Computed values

A carbon dopant on a nitrogen site (C_{N}) in h-BN in P6₃/mmc, #194 (at the measured lattice, charge 0, spin 1/2, about D3h symmetry, nucleus: N with 3 B at 1.44 to 1.45 Å, 4.35 Å from the atom with the most spin, mean of 3 alike) was studied in PBEsol on HSE06 geometries, where its isotropic part of the nitrogen-14 hyperfine tensor equals 0.28 MHz, its ¹⁴N dipolar HFCC A_dip (A∥ = A_iso + 2A_dip) equals 0.58 MHz, its CQ(¹⁴N) equals -0.03 MHz and its Voronoi atomic spin population ρ equals 0.011 electrons.

Within DFT (r2SCAN), an O atom (bonded to 2 Ga and 2 Zn; to 1 In, 2 Ga and 1 Zn without the defect; 3.67 Å from the defect) at interstitial H (charge +1; as a hydroxyl; nearest metals In at 2.6 Å, Zn at 2.6 Å, In at 2.6 Å, Ga at 2.7 Å and Zn at 2.9 Å) in amorphous InGaZnO4 (cooled at 3 K/ps) (remark: not checked against measurements; a learned potential made the glass; includes a lasting rearrangement of the glass; without the cell's charged background, about 0.2 eV higher per unit of positive charge; with the core hole its sign may differ) is found to have an initial-state O 1s core-level shift (CLS) from the mean O binding energy in the defect-free film of 0.14 eV and a defect-induced initial-state shift in the O 1s binding energy of the same atom of 0.13 eV.